Calculated properties

GdBi2AuO6 in P2/m, no. 10, at 300 K | r2SCAN | third-order anharmonic force in classically sampled thermal configurations as a percent of the harmonic force: 16 | four-phonon percentage of the total scattering rate of heat-carrying phonons: 6 | coherence contribution to lattice thermal conductivity in percent: 6
α-NdB3O6, at 300 K | r2SCAN | third-order anharmonic force in classically sampled thermal configurations as a percent of the harmonic force: 12 | four-phonon percentage of the total scattering rate of heat-carrying phonons: 10 | coherence contribution to lattice thermal conductivity in percent: 7
SrYCuSe2S in Cmcm, no. 63, at 300 K | r2SCAN | third-order anharmonic force in classically sampled thermal configurations as a percent of the harmonic force: 20 | four-phonon percentage of the total scattering rate of heat-carrying phonons: 13 | coherence contribution to lattice thermal conductivity in percent: 7
Ni3PdO6 in R3, at 300 K | r²SCAN+U | third-order anharmonic force in classically sampled thermal configurations as a percent of the harmonic force: 13 | four-phonon percentage of the total scattering rate of heat-carrying phonons: 3 | coherence contribution to lattice thermal conductivity in percent: 1
Zn2SiO4-V in Imma, at 600 K | r2SCAN | third-order anharmonic force in classically sampled thermal configurations as a percent of the harmonic force: 20 | four-phonon percentage of the total scattering rate of heat-carrying phonons: 17 | coherence contribution to lattice thermal conductivity in percent: 35
Ba3Te2Se in P-3m1, at 600 K | r²SCAN+rVV10 | third-order anharmonic force in classically sampled thermal configurations as a percent of the harmonic force: 29 | four-phonon percentage of the total scattering rate of heat-carrying phonons: 23 | coherence contribution to lattice thermal conductivity in percent: 6
Ba3B2N4 in P2_12_12_1, no. 19, at 300 K | r2SCAN | third-order anharmonic force in classically sampled thermal configurations as a percent of the harmonic force: 18 | four-phonon percentage of the total scattering rate of heat-carrying phonons: 22 | coherence contribution to lattice thermal conductivity in percent: 36
L12 FePt3, at 300 K | r2SCAN | third-order anharmonic force in classically sampled thermal configurations as a percent of the harmonic force: 16 | four-phonon percentage of the total scattering rate of heat-carrying phonons: 6 | coherence contribution to lattice thermal conductivity in percent: 3